Computed values

We ran DFT (LDA) on Zr$_{4}$Ta$_{4}$Rh in #139 (remark: doubtful: it includes the strain energy of another functional's geometry) and found that its enthalpy of mixing ΔH$_{mix}$ from the I4/mmm end members Zr$_{8}$Rh and Ta$_{8}$Rh is 165.8 meV/atom.